Within r²SCAN, Mo6Fe3NiN2 (P21, monoclinic) is found to have an E_f of -0.17 eV/atom.

FeCuAl2 (P4/mmm, tetragonal) was studied in r²SCAN, where its DOS at the Fermi level equals 0.44 per eV per atom.

Within r²SCAN, Rb3Na2NpF9 (P-3m1, trigonal) is found to have an E_f of -3.31 eV/atom.

Within r²SCAN, Ga2Al2GeO8 (C2/m) is found to have a K/μ of 1.85, a longitudinal sound velocity of 7.97 km s⁻¹, a sound velocity vT (shear mode) of 4.47 km s⁻¹, an average sound velocity of 4.97 km s⁻¹, a Debye temperature θD of 681 K and a minimum phonon thermal conductivity of 2.0 W/m·K.

Within r²SCAN+rVV10, MgSn3Br8 (C222) is found to have a ⟨V_Bader⟩(Mg) of 6.0 Å3, a ⟨V_Bader⟩(Sn) of 23.2 Å3 and a ⟨V_Bader⟩(Br) of 39.5 Å3.

Within r²SCAN+rVV10, ZnInF3 (Cmcm, orthorhombic) is found to have a size of the In NMR quadrupolar coupling CQ of 238 MHz and an In NQR frequency ν_NQR (highest line) of 39.7 MHz.

Li2ZrP2 (P-3m1, trigonal) was studied in r²SCAN, where its 450 nm reflectance equals 26 %, its 550 nm reflectance equals 47 %, its 633 nm reflectance equals 45 % and its 650 nm reflectance equals 45 %.

Within r²SCAN, SrS2 (I4/mcm, tetragonal) is found to have a ⟨V_Bader⟩(Sr) of 18.5 Å3 and a ⟨V_Bader⟩(S) of 26.8 Å3.

CoAuSn4 (P4/mmm, tetragonal) was studied in r²SCAN, where its V/N equals 22.2 Å3/atom.

Within r²SCAN+rVV10, ScTe4 (P4/mcc, tetragonal) is found to have an unscreened Drude plasma energy of 2.99 eV, a minimum Drude plasma frequency over polarization directions of 0.76 eV, a ħω of the lowest plasmon of 16.72 eV, a solar absorptance of an opaque sample of 55 %, a visible transmittance T_vis at a film thickness of 10 nm of 25 % and a spectral extent of optical hyperbolicity of 0.19 eV.

PdAu2 (I4/mmm, tetragonal) was studied in r²SCAN, where its volume-normalised absorption cross-section of a small spherical particle in water over 400–700 nm equals 21 μm²/μm³ and its volume-normalised absorption cross-section of a small spherical particle in water over 700–1350 nm equals 5.1 μm²/μm³.

Within r²SCAN, SrCa2Pt2 (P4/mbm, tetragonal) is found to have an E_f of -0.81 eV/atom.

Within r²SCAN+rVV10, Cs2Li2NpS4 (C2/m) is found to have a DOS effective mass md* of the conduction band of 10 m_e, a Nc at 300 K of 7.9e+20 per cm³, an energy difference from the first conduction band to the next with the same spin of 0.01 eV, a hole effective mass of 5.2 m_e, a m*_DOS,h of 5.6 m_e and a NV (300 K) of 3.3e+20 per cm³.

Within r²SCAN+U, BaLa2Mn3O9 (P-3c1) is found to have a plasma frequency ωp of 2.48 eV, a vF,rms of 6.97 ×10⁵ m/s, a figure of merit ρ0λ of 58.2 ×10⁻¹⁶ Ω m², a ħω_p,min of 2.14 eV, a largest principal plasma frequency of 2.63 eV and a ρλ product along the best axis of 52.1 ×10⁻¹⁶ Ω m².

La16Mg3Ni4Al (R3m, rhombohedral) was studied in r²SCAN, where its 5d orbital population per La atom (occupied states) equals 2.4, its occupied La 5d band center relative to the Fermi level equals -1.29 eV, its 4f orbital population per La atom (occupied states) equals 0.1, its occupied La 4f band center relative to the Fermi level equals -1.10 eV, its 3d orbital population per Ni atom (occupied states) equals 8.8 and its occupied Ni 3d band center relative to the Fermi level equals -2.11 eV.

Mg5Pd3Zn (P63/mcm) was studied in r²SCAN, where its ⟨V_Bader⟩(Mg) equals 6.1 Å3, its ⟨V_Bader⟩(Pd) equals 33.4 Å3 and its ⟨V_Bader⟩(Zn) equals 20.4 Å3.